DFT results

With vdW-DF-cx, we obtain for Ru3NbN4 in Pm-3m a calculated energy band gap of 0.00 eV.